First-principles data

At the r2SCAN+rVV10 level, calcium-doped Hf0.5Zr0.5O2 in the polar Pca2_1 phase, Ca on 3.12% of cation sites with compensating V_O on 1.56% of O sites ((111) film at -3% biaxial strain, one quasi-random Zr16Hf15CaO63 cell) shows a mean Born effective charge on Ca atoms of 2.58 e, a mean Born effective charge on Hf atoms of 5.22 e, a mean Born effective charge on Zr atoms of 5.31 e and a mean Born effective charge on O atoms of -2.63 e.
According to r2SCAN+rVV10, calcium-doped HfO2 in the polar Pca2_1 phase, Ca on 3.12% of cation sites with compensating V_O on 1.56% of O sites ((001) film at -1% biaxial strain, one quasi-random Hf31CaO63 cell) has a mean Born effective charge on Ca atoms of 2.56 e, a mean Born effective charge on Hf atoms of 5.17 e and a mean Born effective charge on O atoms of -2.59 e.
According to r2SCAN+rVV10, calcium-doped ZrO2 in the polar Pca2_1 phase, Ca on 3.12% of cation sites with compensating V_O on 1.56% of O sites ((111) film at +1% biaxial strain, one quasi-random Zr31CaO63 cell) has a mean Born effective charge on Ca atoms of 2.54 e, a mean Born effective charge on Zr atoms of 5.34 e and a mean Born effective charge on O atoms of -2.67 e.